Computed values

Within PBEsol ΔSCF on r2SCAN+rVV10 geometries, a surface Hf atom (bonded to 4 O, and to O of the adsorbate; 0.9 Å below the adsorbate-free surface's top heavy atom) beside intact adsorbed H2O2 on clean (001)-oriented monoclinic HfO₂ surface (surface coverage 0.95 nm⁻²) (remark: its lab check passed, but had no case like this; the surface is metastable, as it has a lower form; at best metastable, as a reacted form is lower; a bond of the surface opens; less sure for a transition metal in a compound) is found to have a binding energy offset of the hafnium 4f7/2 photoemission peak from the substrate's own peak of 0.25 eV.